First-principles data

With r²SCAN with HSE06 band edges, we obtain for the point defect Al<sub>C</sub> in rhombohedral boron carbide (R-3m) (site 3a at 0 0 0, in the growth that favours it most) a formation energy with the Fermi level at midgap of -0.02 eV.
With r²SCAN with HSE06 band edges, we obtain for the point defect F<sub>O</sub> in inverse spinel zinc orthostannate (P4<sub>1</sub>22) (site 8d at 0.01 0.26 0.76, in the growth that favours it most) a formation energy with the Fermi level at midgap of -0.91 eV.
With r²SCAN+rVV10 with HSE06 band edges, we obtain for the point defect F<sub>Se</sub> in MgZnSe<sub>2</sub> (Pmc2<sub>1</sub>) (site 2b at 0.5 0.34 0.87, in the growth that favours it most) a formation energy with the Fermi level at midgap of 1.20 eV.
With r²SCAN with HSE06 band edges, we obtain for the point defect F<sub>O</sub> in Ba(NO<sub>3</sub>)Cl (Pnma) (site 8d at 0.07 0.55 0.35, in equilibrium with the phases into which the crystal would decompose) (remark: further charges may be stable) a formation energy with the Fermi level at midgap of 2.07 eV.
With r²SCAN+rVV10 with HSE06 band edges, we obtain for the point defect F<sub>S</sub> in Ag<sub>3</sub>NbS<sub>4</sub> (P-43m) (in the growth that favours it most) a formation energy with the Fermi level at midgap of 2.21 eV.
Calculations on the point defect Se<sub>As</sub> in CdGa<sub>4</sub>As<sub>4</sub>Se (R3m) (site 3a at 0 0 0.05, in the growth that favours it most) with r²SCAN with HSE06 band edges yield a formation energy with the Fermi level at midgap of -0.02 eV.
Calculations on the point defect Cl<sub>Br</sub> in Hg<sub>2</sub>As<sub>3</sub>Br (C2/c) (in the growth that favours it most) with r²SCAN+rVV10 with HSE06 band edges yield a formation energy with the Fermi level at midgap of 0.04 eV.
Calculations on the point defect Se<sub>In</sub> in indium(III) selenide (Imm2) (in the growth that favours it most) with r²SCAN+rVV10 with HSE06 band edges yield a formation energy with the Fermi level at midgap of 1.43 eV.
Calculations on the point defect Zn<sub>Cd</sub> in Cd<sub>3</sub>ZnSe<sub>4</sub> (P-43m) (in the growth that favours it most) with r²SCAN+rVV10 with HSE06 band edges yield a formation energy with the Fermi level at midgap of 0.04 eV.
With r²SCAN with HSE06 band edges, we obtain for the point defect Dy<sub>Zn</sub> in ZnAlAsSe (R3m) (in the growth that favours it most) a formation energy with the Fermi level at midgap of 1.79 eV.
Calculations on Li on Cd's site in AgCdAlTe3 (Cm) (in the growth that favours it most) with r²SCAN+rVV10 with HSE06 band edges (remark: further charges may be stable) yield a formation energy with the Fermi level at midgap of -0.12 eV.
With r²SCAN with HSE06 band edges, we obtain for the point defect F<sub>O</sub> in SbO(AsO<sub>4</sub>) (P2<sub>1</sub>2<sub>1</sub>2<sub>1</sub>) (site 4a at 0.08 0.82 0.03, in the growth that favours it most) (remark: further charges may be stable) a formation energy with the Fermi level at midgap of -0.49 eV.
Calculations on the point defect F<sub>O</sub> in TiGe<sub>2</sub>O<sub>6</sub> (C2/c) (site 8f at 0.13 0.48 0.94, in the growth that favours it most) with r²SCAN with HSE06 band edges (remark: further charges may be stable) yield a formation energy with the Fermi level at midgap of -0.31 eV.
With r²SCAN+rVV10 with HSE06 band edges, we obtain for the point defect Te<sub>I</sub> in Re<sub>6</sub>Se<sub>7</sub>I<sub>4</sub> (R3c) (site 6a at 0 0 0.14, in equilibrium with the phases into which the crystal would decompose) (remark: further charges may be stable) a formation energy with the Fermi level at midgap of -0.28 eV.
With r²SCAN with HSE06 band edges, we obtain for the point defect V<sub>Na</sub> in Na<sub>2</sub>BeB<sub>2</sub>O<sub>5</sub> (C2/c) (in the growth that favours it most) (remark: further charges may be stable) a formation energy with the Fermi level at midgap of 0.49 eV.
With r²SCAN+rVV10 with HSE06 band edges, we obtain for Sn vacancy in Ag2CdSnS4 (I-42m) (in the growth that favours it most) (remark: further charges may be stable) a formation energy with the Fermi level at midgap of 2.79 eV.